Mg3Zr4 in I4/mmm, No. 139, (001) slab, 16.9 Å film by DFT (LDA) → E_vac − EF 3.44 eV
ZrAu2Al in P63/mmc, (10-10) surface, 3.8 Å film by DFT-PBEsol → E_vac − EF 4.08 eV